When an In atom (bonded to 5 O; 2.84 Å from the defect) at an O vacancy (charge +2; the missing O was bonded to 2 In and 1 Ga; nearest metals Ga at 2.0 Å, In at 2.4 Å, Zn at 2.8 Å, Ga at 2.8 Å and In at 2.8 Å) in a-InGaZnO<sub>4</sub> (low density, 4.75 g/cc) is calculated with HSE06 on r²SCAN geometries (remark: such values missed their lab check, which had only other elements; a learned potential made the glass; includes a lasting rearrangement of the glass), the quadrupole coupling C_Q of ¹¹⁵In is 380 MHz.
When an In atom (bonded to 6 O at 2.13 to 2.38 Å) in amorphous In-Ga oxide (In:Ga = 3:1) (defect-free, quenched sample 1) is calculated with r²SCAN with semicore states (remark: such values missed their lab check, which had only other elements; a learned potential made the glass), the quadrupole coupling C_Q of ¹¹⁵In is -245 MHz.
We ran r²SCAN with semicore states on an In atom (bonded to 6 O at 2.14 to 2.39 Å) in a-InGaZnO (In:Ga:Zn = 3:1:2) (no defects, quench #6) (remark: such values missed their lab check, which had only other elements; a learned potential made the glass) and found that its quadrupole coupling C_Q of ¹¹⁵In is 190 MHz.
When an In atom (bonded to 4 O; to 5 O without the defect; 2.92 Å from the defect) at interstitial H (charge -1; as H on metal; nearest metals In at 1.9 Å, In at 2.0 Å, In at 2.9 Å, In at 3.1 Å and In at 3.1 Å) in amorphous In2O3 is calculated with HSE06 on r²SCAN geometries (remark: such values missed their lab check, which had only other elements; a learned potential made the glass; usually not the lowest form at this charge; the sign means little, as η is near 1), the quadrupole coupling C_Q of ¹¹⁵In is -121 MHz.
When an In atom (neighbours O at 2.10, 2.12, 2.13 and 2.23 Å; H at 1.79 Å; nearest metal In at 3.27 Å; 1.79 Å from the defect) at an O vacancy holding one H (charge -1; as H on metal; the missing O was bonded to 2 In and 1 Ga; nearest metals In at 1.8 Å, In at 2.2 Å, Ga at 2.9 Å, Ga at 3.2 Å and Ga at 3.2 Å) in amorphous oxide of In and Ga in the atomic ratio 2:1 is calculated with LAK on r²SCAN geometries (remark: such values missed their lab check, which had only other elements; a learned potential made the glass; it may ionize in a larger cell; metals trap two of the electrons, and in HSE06 such forms are almost never as stable as charge +1), the quadrupole coupling C_Q of ¹¹⁵In is -199 MHz and the field-gradient asymmetry η is 0.59.
We ran LAK on r²SCAN geometries on an In atom (bonded to 5 O at 2.08 to 2.25 Å) in a-InGaZnO (In:Ga:Zn = 4:2:3) (no defects, quench #5) (remark: such values missed their lab check, which had only other elements; a learned potential made the glass) and found that its quadrupole coupling C_Q of ¹¹⁵In is 330 MHz.
When an In atom (neighbours O at 2.06, 2.10, 2.12, 2.21 and 2.21 Å; nearest metal Ga at 3.12 Å; 2.29 Å from the defect) at an O vacancy (charge +2; the missing O was bonded to 2 In and 2 Ga; nearest metals Ga at 2.2 Å, In at 2.3 Å, In at 2.5 Å, Ga at 2.8 Å and Zn at 3.3 Å) in amorphous In-Ga-Zn oxide (In:Ga:Zn = 4:1:1) is calculated with LAK on r²SCAN geometries (remark: such values missed their lab check, which had only other elements; a learned potential made the glass; includes a lasting rearrangement of the glass), the quadrupole coupling C_Q of ¹¹⁵In is -215 MHz and the field-gradient asymmetry η is 0.85.
When an In atom (bonded to 5 O; 2.82 Å from the defect) at an O vacancy (charge +2; the missing O was bonded to 3 In and 1 Zn; nearest metals In at 2.3 Å, In at 2.7 Å, Zn at 2.7 Å, In at 2.8 Å and In at 3.4 Å) in a-InGaZnO (In:Ga:Zn = 5:1:3) is calculated with r²SCAN (remark: such values missed their lab check, which had only other elements; a learned potential made the glass; includes a lasting rearrangement of the glass), the quadrupole coupling C_Q of ¹¹⁵In is -326 MHz and the field-gradient asymmetry η is 0.58.
We ran r²SCAN on an In atom (bonded to 6 O; 2.66 Å from the defect) at interstitial H (charge +1; as a hydroxyl; nearest metals Ga at 2.5 Å, In at 2.7 Å, In at 3.0 Å, In at 3.3 Å and Zn at 3.5 Å) in amorphous In-Ga-Zn oxide (In:Ga:Zn = 2:1:1) (remark: such values missed their lab check, which had only other elements; a learned potential made the glass) and found that its quadrupole coupling C_Q of ¹¹⁵In is 202 MHz and its field-gradient asymmetry η is 0.68.
When an In atom (bonded to 5 O at 2.09 to 2.30 Å) in a-InGaZnO (In:Ga:Zn = 3:1:1) (no defects, quench #3) is calculated with HSE06 on r²SCAN geometries (remark: such values missed their lab check, which had only other elements; a learned potential made the glass), the quadrupole coupling C_Q of ¹¹⁵In is 137 MHz.